MnMo2Re [F-43m, no. 216] was studied in MACE-MPA-0 (machine-learned potential) (remark: not the ground state), where its compression modulus equals 246 GPa. Mo2Ta [Fd-3m, no. 227] was studied in PBEsol, where its compression modulus equals 251 GPa. ZnCuRhHf [I-4m2, no. 119] was studied in PBEsol, where its compression modulus equals 170 GPa. In2SnSi3O11 [P1] was studied in rVV10, where its compression modulus equals 57 GPa. SrRhNi [Imma] was studied in PET-OMat-S (machine-learned potential), where its compression modulus equals 89 GPa. W2ZrN3 [Cm, no. 8] was studied in SevenNet-0 (machine-learned potential) (remark: doubtful: it relaxed to a cell whose proportions differ from the given one's by over 8%), where its compression modulus equals 197 GPa. Cs3WO3F3 [R3] was studied in PBEsol, where its compression modulus equals 31 GPa. LiRb4I5 [R-3m, no. 166] was studied in PBEsol, where its compression modulus equals 13 GPa. Within r²SCAN, YCaAgF6 [P3, no. 143] is found to have a compression modulus of 96 GPa. NiSiGe [Pmn21, no. 31] was studied in PBEsol, where its compression modulus equals 137 GPa. LuHg2AgSe2S2 [Cm, no. 8] was studied in PET-MAD-S 1.6 (machine-learned potential), where its compression modulus equals 36 GPa. GaNiPdTi [F-43m, no. 216] was studied in r²SCAN, where its compression modulus equals 177 GPa. CuIn7Au4 [P-43m, no. 215] was studied in PET-OMAD-S (machine-learned potential), where its compression modulus equals 73 GPa. Within PET-MAD-S 1.6 (machine-learned potential), GeSi11 [P3m1, no. 156] is found to have a compression modulus of 86 GPa. HfTiHg [P4/nmm] was studied in HSE06, where its compression modulus equals 106 GPa. Sb4Se3 [Pnma, no. 62] was studied in HSE06+D3(BJ), where its compression modulus equals 18 GPa.